{"compound": "rupture of the silicon–oxygen bond of the low-k organosilicate model compound Si(OSiH₃)(CH₃)₂-OSiH₃ by the combined action of H₃PO₄ and H₃O⁺ in an aqueous medium", "system": "microsolvated by 3 additional H2O, c(preassociated etchant) = 1 mol/L, associative path", "method": "ωB97M-V/C-PCM//B3LYP-D4", "remark": "this method missed its lab check", "Gibbs energy barrier at 25 °C (largest rise from the reactants or any minimum reached first) [kJ/mol]": 90.6, "log10 of the Eyring rate per bond in s⁻¹ (25 °C, 1 mol/L of preassociated etchant)": -3.1}
{"compound": "S at the Σ3 (112)[1-10] symmetric tilt grain boundary in bcc W", "system": "one solute atom per 0.74 nm²", "method": "DFT-r2SCAN", "remark": "not checked against measurements", "free-surface segregation energy from a substitutional site in bulk W (negative if bound) (solute at its most stable site on either fracture surface) [eV]": -5.64}
{"compound": "hydroxylated anatase-phase TiO₂ (001), terminal OH site density 4.7 per nm²", "system": "reaction O-Ti(NMe2)3* + O3 → O-Ti(NMe2)2(NMeCH2-OOOH)* (oxidant's insertion; following O-H* + Ti(NMe2)4 → O-Ti(NMe2)3* + HNMe2; the grafted Ti is bonded to one O of the surface), 1.28 nm² supercell", "method": "r2SCAN+rVV10", "remark": "the starting surface has a lower form", "length of the new C-O bond in the product [Å]": 1.51, "length of the new H-O bond in the product [Å]": 0.98}
{"compound": "amorphous phase of In-Ga-Zn-O with 1:3:2 cation stoichiometry", "system": "O atom (neighbours Ga at 1.90 Å (which has 4 O), Zn at 2.10 Å (4 O), In at 2.22 Å (5 O), In at 2.26 Å (6 O); 2.76 Å from the defect) at an O vacancy (charge +2; the missing O was bonded to 2 In, 1 Ga and 1 Zn; nearest metals Zn at 2.2 Å, In at 2.3 Å, In at 2.3 Å, Ga at 2.9 Å and Ga at 3.2 Å), 1 eV broadening, energies calibrated against the measured ZnO peak", "method": "r2SCAN with a full core hole", "remark": "such values missed their lab check; a learned potential made the glass", "onset of the O K-edge absorption (where the cross-section reaches 0.25 Mb) [eV]": 531.70, "centroid of the O K-edge absorption (over 528 to 548 eV) [eV]": 538.36, "peak energy of the O K-edge absorption (1st of 3 peaks) [eV]": 534.5, "peak energy of the O K-edge absorption (2nd of 3 peaks) [eV]": 538.8, "peak energy of the O K-edge absorption (3rd of 3 peaks) [eV]": 541.7}
{"compound": "monoclinic HfO₂, space group P21/c, doped with silver (6.25% of cation sites) and containing 4.69% compensating oxygen vacancies", "system": "stress-free, Hf₃₀Ag₂O₆₁ SQS supercell, one configuration", "method": "HSE06 on r2SCAN+rVV10 geometries", "remark": "not checked against measurements", "energy relative to the polar Pca21 phase [meV per formula unit]": -60.8}
{"compound": "ordered Hf₀.₅Zr₀.₅O₂", "space_group": "Pc", "system": "F at the O position, 1Hf+2Zr-coordinated O site (mean 2.11 Å), net spin polarization 0 μB in the +1 charge state and 1 μB in the 0 charge state, +1 state taken in its metastable configuration", "method": "DD-r2SCAN", "mass-weighted displacement ΔQ between the charge states (+1/0) [amu^½ Å]": 1.86, "largest displacement of an atom between the charge states (+1/0) [Å]": 0.18}
{"compound": "gaseous NbF4Cl", "system": "name: chlorotetrafluoroniobium", "method": "binary-encounter-Bethe (BEB) theory on G0W0 levels//ωB97X-D3(BJ)", "remark": "not checked against measurements", "peak total electron-impact ionization cross section [Å²]": 11.4, "electron energy at the peak of the ionization cross section [eV]": 102}
{"compound": "reaction Ir(MeCp)(cod)* → Ir(MeCp)* + cod* on Ir(211) precovered with 1.1 (MeCp) per nm²", "system": "1.82 nm² cell, cod: 1,5-cyclooctadiene", "method": "harmonic transition-state theory on optB88-vdW//rev-vdW-DF2", "remark": "the same calculation in rev-vdW-DF2 missed its lab check on clean surfaces' barriers; DFT didn't follow the whole path; may be too fast, as any rise to the separated fragments isn't counted", "log10 of the reaction probability per collision from the gas (300 °C, if the layer doesn't block it)": 0.0}
{"compound": "monoclinic ZrO₂", "system": "Ca at the Zr position next to Cl at the O position, most stable geometry for each charge state", "method": "DD-r2SCAN", "remark": "the supercell may bias an open shell's anisotropy; unreliable, as a carrier is only weakly bound; not checked against measurements", "lowest principal value of the elastic dipole (positive if it expands the crystal) (charge -2, Fermi level at the valence band top) [eV]": 7.6, "middle principal value of the elastic dipole (positive if it expands the crystal) (charge -2, Fermi level at the valence band top) [eV]": 21.3, "highest principal value of the elastic dipole (positive if it expands the crystal) (charge -2, Fermi level at the valence band top) [eV]": 31.1}
{"compound": "amorphous In-Zn mixed oxide with a molar In-to-Zn ratio of 5:1", "system": "O atom (bonded to 4 In; 3.43 Å from the defect) at an O vacancy holding one H (charge -1; as H on metal; the missing O was bonded to 3 In; nearest metals In at 1.7 Å, In at 1.9 Å, In at 2.3 Å, Zn at 3.0 Å and In at 3.8 Å)", "method": "DFT-r2SCAN", "remark": "such values missed their lab check; a learned potential made the glass; it may ionize in a larger cell; metals trap two of the electrons, and in HSE06 such forms are almost never as stable as charge +1", "quadrupole coupling C_Q of ¹⁷O [MHz]": 1.63, "field-gradient asymmetry η": 0.07}
{"compound": "vapor-phase ligand metathesis of HfHF₃ with SiH₄ giving HfH₂F₂ and SiH₃F", "method": "ωB97M-V//ωB97X-D3(BJ)", "remark": "not checked against measurements; the saddle lies below the separated products", "activation enthalpy at 298 K (from separated reactants, singlet path) [kJ/mol]": 94.9}
{"compound": "C", "space_group": "Fd-3m", "system": "substitutional Be next to substitutional O, charge +1, spin 1/2, about Cs symmetry, nucleus: C with 4 C at 1.50 to 1.55 Å, 1.5 Å from the atom with the most spin", "method": "DD-PBE0 on HSE06 geometries", "isotropic ¹³C hyperfine coupling a [MHz]": -9.43, "axial ¹³C hyperfine coupling b (A∥ = a + 2b) [MHz]": 2.13, "net spin on the atom (in its Voronoi cell) [electrons]": 0.007}
{"compound": "4H-SiC", "space_group": "P63mc", "system": "S on C's site next to Ti on Si's site, 4H polytype, charge +1, spin 1/2, on the quasi-cubic site of C and the quasi-cubic site of Si, about Cs symmetry, nucleus: C with 4 Si at 1.87 to 1.89 Å, 4.05 Å from the atom with the most spin, mean of 2 alike", "method": "DD-PBE0 on HSE06 geometries", "remark": "not fully relaxed", "isotropic ¹³C hyperfine coupling a [MHz]": 14.7, "axial ¹³C hyperfine coupling b (A∥ = a + 2b) [MHz]": 0.99, "net spin on the atom (in its Voronoi cell) [electrons]": 0.010}
{"compound": "hexagonal GaN", "system": "Be at the Ga position next to Sn at the Ga position, q = 0", "method": "DFT-r2SCAN", "remark": "such values missed their lab check, which had only other elements", "initial-state Ga 2p binding-energy shift from the perfect crystal (mean over 2 atoms 3.5 Å from the defect's centre) [eV]": -0.13, "initial-state Ga 2p binding-energy shift from the perfect crystal (one atom 3.9 Å from the defect's centre) [eV]": -0.08, "initial-state Ga 2p binding-energy shift from the perfect crystal (mean over 2 atoms 4.1 Å from the defect's centre) [eV]": -0.16, "initial-state Ga 2p binding-energy shift from the perfect crystal (mean over 2 atoms 4.5 Å from the defect's centre) [eV]": -0.17, "initial-state Ga 2p binding-energy shift from the perfect crystal (one atom 4.7 Å from the defect's centre) [eV]": 0.17}
{"compound": "a 3-atom Re cluster on monolayer WS2", "system": "unreacted with the surface", "method": "rev-vdW-DF2", "remark": "the same calculation in r2SCAN+rVV10 missed its lab check; rests on an intact structure that is metastable against reacting with the surface", "energy of the heaped or upright form less the flat-lying form [eV]": -1.27}
{"compound": "clean InAs(001)(2×4)-β2", "system": "neutral Sb atom on As's site, 2.96 nm² supercell", "method": "RPBE//r2SCAN+rVV10", "remark": "r2SCAN+rVV10 missed its lab check", "segregation energy from the seventh atomic layer to the top atomic layer (negative if favourable) [eV]": -0.40, "segregation energy from the seventh atomic layer to the third atomic layer (a fourfold site) (negative if favourable) [eV]": -0.26, "segregation energy from the seventh atomic layer to the third atomic layer (a threefold site next to one anion) (negative if favourable) [eV]": -0.38, "segregation energy from the seventh atomic layer to the fifth atomic layer (negative if favourable) [eV]": -0.11}
{"compound": "protonolysis reaction WH₃(O)Cl(g) + H₂(g) → WH₄(O)(g) + HCl(g)", "method": "PBE0-D3(BJ)//ωB97X-D3(BJ)", "remark": "the same calculation in ωB97M-V missed its lab check on transition metals' reaction enthalpies", "reaction enthalpy at 298 K [kJ/mol]": 182.7}
{"compound": "amorphous Al₂O₃ with fluorine, reconstructed", "system": "recoil ejection of Al from the surface, Al kicked along the outward surface normal, bonded by 3 Al-O and 1 Al-F bonds, 2.74 Å beneath the topmost atom, 1.11 nm² supercell, T = 0 K", "method": "r2SCAN molecular dynamics", "remark": "not checked against measurements; it probably comes clear as an ion, and the cost of making it neutral is counted; a learned potential made the glass; from the kinematics of one elastic head-on hit from behind, so not a sputtering threshold", "minimum He ion energy to give the threshold recoil [eV]": 44.9, "minimum Ne ion energy to give the threshold recoil [eV]": 20.6, "minimum Ar ion energy to give the threshold recoil [eV]": 21.0, "minimum Kr ion energy to give the threshold recoil [eV]": 27.4, "minimum Xe ion energy to give the threshold recoil [eV]": 35.7, "minimum electron energy to give the threshold recoil [keV]": 207}
{"compound": "Mo surface vacancy of Si-terminated MoSi₂(112) in the C11b structure", "system": "top atoms rearranged into the most stable geometry found in the bulk-terminated surface cell", "method": "DFT-PBEsol", "remark": "not checked against measurements; its lowest form is Si vacancy plus Mo vacancy plus Si adatom; a lower form of the defect may exist; may depend on the cell's size; this form of the face wouldn't be stable in equilibrium; may not be converged with the cell's size", "effective formation energy (against the bulk, stoichiometric crystal at 300 °C) [eV]": 1.56}
{"compound": "amorphous phase of In-Ga-Zn-O with 1:1:4 cation stoichiometry", "system": "O atom (bonded to 1 Ga and 2 Zn; 3.08 Å from the defect) at an O vacancy (charge 0; the missing O was bonded to 4 Zn; nearest metals Zn at 1.6 Å, Zn at 1.7 Å, Zn at 1.8 Å, Zn at 1.8 Å and Ga at 3.5 Å)", "method": "HSE06 on r2SCAN geometries", "remark": "such values missed their lab check; a learned potential made the glass", "quadrupole coupling C_Q of ¹⁷O [MHz]": 5.73}
{"compound": "polar orthorhombic (Pca21) Hf₀.₅Zr₀.₅O₂ with Ca on 6.25% of the cation sites and Ta on 12.5% of the cation sites", "system": "fully relaxed at zero stress, one Hf₁₃Zr₁₃Ta₄Ca₂O₆₄ special quasirandom structure, uniform switching path that exchanges the polar and spacer layers", "method": "DFT-r2SCAN", "remark": "the same calculation in r2SCAN+rVV10 missed its lab check; real films switch at far lower fields", "intrinsic coercive field from the path's steepest slope (forward) [MV/cm]": 8.9, "intrinsic coercive field from the path's steepest slope (backward) [MV/cm]": 8.2}
{"compound": "the gas-phase addition RuOF4 + HBr → Ru(OH)BrF4", "method": "ωB97X-D3(BJ)", "remark": "spin-contaminated", "Hirshfeld charge on the Ru in the product [e]": 0.87}
{"compound": "zinc blende GaN co-doped with 25% Zn and 8.33% W on the cation sites", "system": "stress-free, Ga₃₂Zn₁₂W₄N₄₈ SQS supercell, one configuration", "method": "DFT-PBEsol", "remark": "not checked against measurements", "energy relative to the wurtzite phase [meV per formula unit]": -41.4}
{"compound": "reactant complex of the gas-phase abstraction Si(CH3)3(N(CH3)2) + Br → Si(CH2)(CH3)2(N(CH3)2) + HBr", "system": "multiplicity = 2", "method": "ωB97X-D3(BJ)", "entropy at 298 K and 1 bar relative to the separated reactants [J/(mol K)]": -126.8, "N-Br distance (additional bond between the two reactants) [Å]": 2.52, "N-Br Mayer bond order (additional bond between the two reactants)": 0.41, "total Hirshfeld charge on the first reactant's atoms [e]": 0.24, "net spin population on the first reactant's atoms": 0.42}